DFT results

compound	space group	method	result
FeYB2	Pnma	DFT (r2SCAN)	worst-axis ρ0λ 105 ×10⁻¹⁶ Ω m²
Pt3NbCa2Ge4	P-4m2	DFT (r2SCAN)	worst-axis ρ0λ 128 ×10⁻¹⁶ Ω m²
La4Y3ScS8	R-3m	DFT (r2SCAN)	worst-axis ρ0λ 14.6 ×10⁻¹⁶ Ω m²
Ga4InCu3Y2	P-4m2	DFT (r2SCAN)	worst-axis ρ0λ 21.0 ×10⁻¹⁶ Ω m²
alpha-Al3Dy	-	DFT (r2SCAN)	worst-axis ρ0λ 21.8 ×10⁻¹⁶ Ω m²
Y6C2OSe3	C2/m	DFT (r2SCAN)	worst-axis ρ0λ 34.2 ×10⁻¹⁶ Ω m²
CuRhNi	P2_1/m	DFT (r2SCAN)	worst-axis ρ0λ 9.44 ×10⁻¹⁶ Ω m²; transport spin polarization 6 %
RhNi2Ba	R3m	DFT (r2SCAN)	worst-axis ρ0λ 205 ×10⁻¹⁶ Ω m²
Pt3Ta5	Cmmm	DFT (r2SCAN)	worst-axis ρ0λ 18.1 ×10⁻¹⁶ Ω m²
La4SiPBr2	P2/m	r2SCAN+rVV10	worst-axis ρ0λ 46.8 ×10⁻¹⁶ Ω m²
Al2Ti6N	P-3m1	DFT (r2SCAN)	worst-axis ρ0λ 49.7 ×10⁻¹⁶ Ω m²
Ag10CaSr	Pmmm	DFT (r2SCAN)	worst-axis ρ0λ 16.1 ×10⁻¹⁶ Ω m²
AlRh5Ti2	Pbam	DFT (r2SCAN)	worst-axis ρ0λ 36.7 ×10⁻¹⁶ Ω m²
SrEuAg2S2F2	P4mm	DFT (r2SCAN)	worst-axis ρ0λ 366 ×10⁻¹⁶ Ω m²; transport spin polarization 9 %
Mo3ScB4	Amm2	DFT (r2SCAN)	worst-axis ρ0λ 15.8 ×10⁻¹⁶ Ω m²
Co3VHf2	R-3m	DFT (r2SCAN)	worst-axis ρ0λ 12.2 ×10⁻¹⁶ Ω m²